Computed values

Crystal & Symmetry & Case & Functional & Remark & Conduction band minimum below the vacuum level [eV] \\
\hline
AsSeCl & C2/m, No. 12 & isolated sheet, 1-layer & r2SCAN meta-GGA & - & 4.79 \\
Ba2CdSb2 & Cmc2_1, No. 36 & (100) surface plane, slab thickness = 4.9 Å & DFT-LDA & - & 1.80 \\
TeSe2 & R-3m, No. 166 & isolated sheet, 1-layer & TPSS & - & 5.05 \\
PbFe2HfO6 & Pmn21 & (010) surface, 11.1 Å film & HSE06 hybrid DFT & not the ground state & 3.95 \\